Simulation summary

Compound  System  Functional  Remark  Tantalum 4f7/2 core-electron binding energy shift (ΔCEBE) from the same level in the substrate [eV]
clean cubic TaN(100) in a distorted geometry  surface Ta atom (bonded to 5 N, and to N of the adsorbate; 0.6 Å below the adsorbate-free surface's top heavy atom; one of 2 alike) beside intact adsorbed N2H4, surface coverage 0.65 nm⁻²  RPBE ΔSCF on r²SCAN+rVV10 geometries  its lab check passed, but had no case like this; the thin slab distorts; the surface is metastable, as it has a lower form; the slab is probably too thin, so it may be 0.4 eV off  -0.26